{"formula": "isolated Ru(ads) on biaxially strained Cu(110) (ε = −3%, compressive)", "xc": "r2SCAN+rVV10", "remark": "the adatom is metastable, as it's lower once it enters or rearranges the surface", "adatom–surface-atom exchange energy [eV]": -0.176}